DFT results

Calculations on an isolated pair of neutral Ar and Rb atoms (lowest electronic state found, spin-unrestricted) with scalar-relativistic r²SCAN yield a net number of unpaired spins (2 Å apart) of 1, a net number of unpaired spins (2.2 Å apart) of 1, a net number of unpaired spins (2.4 Å apart) of 1, a net number of unpaired spins (2.6 Å apart) of 1, a net number of unpaired spins (2.8 Å apart) of 1 and a net number of unpaired spins (3 Å apart) of 1.
With RPBE + defect scattering theory, we obtain for an interstitial O atom in PdAl (space group P213, no. 198) (remark: not checked against measurements) a residual resistivity in the dilute limit of 43.6 μΩ cm per at.%.
With rev-vdW-DF2//r²SCAN+rVV10, we obtain for the reaction Cl(g) → Cl(surface) on clean (100) surface of cubic TaN after uptake of 7.8 Cl atoms/nm² (surface area of 0.77 nm² per cell) (remark: not checked against measurements; r2SCAN+rVV10's magnetism here may be an artefact; the starting surface has a lower form) a mean reaction energy (from zero up to this coverage) of -3.95 eV.
Calculations on an In atom (bonded to 5 O; 3.87 Å from the defect) at interstitial H (charge -1; as H on metal; nearest metals Zn at 1.7 Å, In at 1.9 Å, Zn at 2.9 Å, In at 2.9 Å and In at 3.4 Å) in amorphous InGaZnO4 of low density (5.53 g/cm³) with LAK on r²SCAN geometries (remark: such values missed their lab check, which had only other elements; a learned potential made the glass; usually not the lowest form at this charge) yield a quadrupole coupling C_Q of ¹¹⁵In of 273 MHz.
With DFT-HSE06, we obtain for tetragonal ZrO2 (P42/nmc) in which yttrium takes 12.5% of the metal sites by successively filling neighboring metal planes normal to the polar phase's c axis and is compensated by vacancies at 3.12% of the oxygen positions (unstrained Zr28Y4O62 supercell) (remark: the same calculation in r2SCAN+rVV10 missed its lab check; the tetragonal cell is distorted, and is tetragonal only on average; the cell is held, and may deform if free) a mean static permittivity (at fixed strain) of 32.7, a lowest principal static permittivity (at fixed strain) of 26.8, a middle principal static permittivity (at fixed strain) of 33.3 and a highest principal static permittivity (at fixed strain) of 37.9.
Calculations on vacancy-compensated Al-doped Pca2₁ HfO2, Al on 6.25% of cation sites and vacancies on 1.56% of O sites (epitaxial constraint: polar phase (001), biaxial strain -2%, orientation of lowest energy for this phase, 1 SQS, Hf30Al2O63) with r²SCAN+rVV10 yield a volume per cation site of 32.84 Å³ and a mean in-plane stress (positive if tensile) of -0.3 GPa.
Calculations on interstitial F in ferroelectric LiTaO3 (space group R3c) with DFT-HSE06 (remark: a lower state may be missing; a further charge may be stable; this method missed its lab check) yield a lowest stable charge of -1 e.
Calculations on the gas-phase electron-impact dissociative ionization Au(OH) + e⁻ → Au⁺ + OH + 2e⁻ with B2GP-PLYP-D3(BJ)//ωB97X-D3(BJ) (remark: not checked against measurements) yield a thermochemical threshold energy at 0 K of 11.54 eV.
With LDA on r²SCAN+rVV10 geometries, we obtain for a polar o-phase (Pca21) HfO2 (001) film with 6 layers of metal ions and vacuum on both sides (polarization axis c, 1×2 in-plane supercell with 2 H⁺ bound to the negatively poled face and 2 OH⁻ to the positively poled face, 1 Zr replacing Hf per 52 Å² in the latter's outermost cation layer) (remark: not checked against measurements) a solution energy (taking up monoclinic ZrO2 and giving off monoclinic HfO2) of -0.090 eV per Zr.
Calculations on O on the C site adjacent to a vacancy on the Si sublattice in 4H-silicon carbide (4H polytype, charge -1, spin 1/2, on the hexagonal site of C and the quasi-cubic site of Si, about C1 symmetry, nucleus: C with 4 Si at 1.88 to 1.90 Å, 2.92 Å from the atom with the most spin) with DFT-HSE06 yield a principal ¹³C hyperfine value (smallest in size) of 16.2 MHz, a principal ¹³C hyperfine value (middle in size) of 16.3 MHz, a principal ¹³C hyperfine value (largest in size) of 28.2 MHz and a core-polarization part of the isotropic ¹³C hyperfine coupling of -3.77 MHz.
Calculations on the reaction Si-N + HCl → Si-Cl + H-N of one molecule with one Si-N bond in amorphous SiOCN with 11 at.% H (Si40O40N18C10H14 model) (one bond of length 1.75 Å, chosen for low product energy, between the attacked Si (bound to 2 O and 2 N) and the departing N (bound to 3 Si, at 125° and 126° to the bond)) with r²SCAN+rVV10 (remark: barely checked against measurements; the glass is a bond-switching model; probably about 0.2 eV too low, to judge by coupled cluster on molecules; the highest of 2 saddles) yield a transition-state energy (relative to the free gas and the empty glass) of 0.38 eV and an activation barrier (from the molecule's lowest state beside the bond) of 0.90 eV.
Calculations on Ga on Zn's site next to Mg on Zn's site in wurtzite ZnO (space group P63mc) (charge +1) with DFT-r2SCAN (remark: such values missed their lab check) yield an initial-state O 1s binding-energy shift from the perfect crystal (one atom 1.1 Å from the defect's centre) of 0.82 eV, an initial-state O 1s binding-energy shift from the perfect crystal (one atom 2.1 Å from the defect's centre) of 0.99 eV, an initial-state O 1s binding-energy shift from the perfect crystal (mean over 2 atoms 2.5 Å from the defect's centre) of 0.14 eV, an initial-state O 1s binding-energy shift from the perfect crystal (mean over 2 atoms 3.0 Å from the defect's centre) of 0.99 eV, an initial-state O 1s binding-energy shift from the perfect crystal (one atom 3.4 Å from the defect's centre) of 0.11 eV and an initial-state O 1s binding-energy shift from the perfect crystal (one atom 4.6 Å from the defect's centre) of 0.43 eV.
Calculations on the gas-phase ion-pair formation e⁻ + ZrI3 → ZrI2⁺ + I⁻ + e⁻ with CCSD(T)//ωB97X-D3(BJ) (remark: not checked against measurements) yield a thermochemical threshold energy at 0 K of 7.78 eV.
With r²SCAN ΔSCF on r²SCAN+rVV10 geometries, we obtain for a Cl atom (bonded to Mo, and to Hf of the surface; Cl-Mo 2.46 Å, Cl-surface Hf 2.72 Å) of intact adsorbed MoOCl4 on hydroxylated monoclinic HfO2 (-111) facet with 2.3 terminal OH and 2.3 μ-OH groups per nm² (θ = 0.76 nm⁻²) (remark: its lab check passed, but had no case like this; partly dissociated, with a bond stretched by over 18%; a bond of the surface opens) a core-level Cl 2p3/2 binding energy (from the vacuum level of the adsorbate-free surface, calibrated to one measured line) of 203.80 eV.
Calculations on a Cl atom (in Cl3MoO; bonded to Mo, and to Al of the surface; Cl-Mo 2.42 Å, Cl-surface Al 2.39 Å; one of 2 alike) of reacted MoOCl4 (split into Cl3MoO (on Al and Ni) and Cl (on Al and Ni)) on clean NiAl(110) surface (θ = 1.08 nm⁻²) with r²SCAN+rVV10 (remark: other products may be lower) yield a height above the adsorbate-free surface's top heavy atom of 2.4 Å.
With r²SCAN+rVV10//rev-vdW-DF2, we obtain for the CHCCHCHCHCHO* + O* → CHCCHCCHCHO* + OH* step on the (0001) surface of Ru (remark: not checked against measurements) a reaction energy (each species adsorbed separately) of 0.40 eV.
Calculations on a Ga atom (bonded to 4 O; 3.79 Å from the defect) at an O vacancy (charge +2; the missing O was bonded to 2 In and 1 Zn; nearest metals In at 2.2 Å, In at 2.5 Å, Zn at 2.7 Å, Ga at 3.4 Å and Ga at 3.5 Å) in amorphous mixed oxide of indium, gallium and zinc in the atomic proportions 1:3:2 with DFT-r2SCAN (remark: not checked against measurements; a learned potential made the glass; includes a lasting rearrangement of the glass; without the cell's charged background, about 0.2 eV higher per unit of positive charge; with the core hole its sign may differ) yield an initial-state Ga 1s binding-energy shift (relative to its element's mean in the defect-free film) of -0.03 eV and an initial-state Ga 1s binding-energy shift (relative to the same atom without the defect) of 0.22 eV.
With ωB97M(2)//PBE0-D3(BJ), we obtain for the gas-phase reaction Ag(OMe) → AgH + HCHO (remark: not checked against measurements) a reaction enthalpy at 298 K of 41.2 kJ/mol.
With r²SCAN+rVV10, we obtain for one He atom in Al2O3 in the amorphous state (at the bottleneck found in one amorphous cell, encircled by 5 Al and 5 O atoms, centered 1.76 Å from the closest unperturbed network atom, He and Al making the closest contact at 1.86 Å) (remark: a learned potential made the glass) a length of the hop over the barrier of 3.7 Å, a largest net move of an atom of the glass in the hop over the barrier of 0.3 Å, a barrier of that single hop from its shallower side (at coarser settings) of 0.34 eV and a barrier of that single hop from its deeper side (at coarser settings) of 1.28 eV.
With optB88-vdW//rev-vdW-DF2, we obtain for OH/Ir(111) (in-plane cell area 1.03 nm²) (remark: lies above a mixture of thinner and denser layers in rev-vdW-DF2) a mean formation energy per adsorbate (5.8 per nm², against H2O(g) and H2(g)) of -0.07 eV, a mean formation energy per adsorbate (7.8 per nm², against H2O(g) and H2(g)) of -0.04 eV, a mean formation energy per adsorbate (11.6 per nm², against H2O(g) and H2(g)) of -0.07 eV and a mean formation energy per adsorbate (13.6 per nm², against H2O(g) and H2(g)) of -0.08 eV.
Calculations on gaseous Nb(OH) (name: hydroxoniobium) with ωB97X-D3(BJ) yield a harmonic wavenumber (mode 1 of 3 in ascending order) of 572 cm-1, a harmonic wavenumber (mode 2 of 3 in ascending order) of 678 cm-1 and a harmonic wavenumber (mode 3 of 3 in ascending order) of 3854 cm-1.
Calculations on the gas-phase dissociative electron attachment e⁻ + AlH(OMe)2 → AlH(OMe)⁻ + OCH3 with B2GP-PLYP-D3(BJ)//ωB97X-D3(BJ) (remark: not checked against measurements) yield a thermochemical threshold energy at 0 K of 3.93 eV.
With r²SCAN-D4/SMD//B3LYP-D4 with 12 explicit outer waters, we obtain for the aqueous equilibrium [HfCl(OH)(H2O)6]²⁺ + Cl⁻ + H⁺ ⇌ [HfCl2(H2O)5]²⁺ + 2 H2O (remark: not checked against measurements, and ωB97M-V/SMD's mean absolute error on binding constants is 1.8 log units) a log10 of the equilibrium constant at 25 °C of -1.7.
Calculations on the gas-phase reaction TaCl4(StBu) → TaCl4(SH) + Me2C=CH2 with ωB97M(2)//PBE0-D3(BJ) (remark: not checked against measurements) yield a reaction enthalpy at 298 K of 76.4 kJ/mol.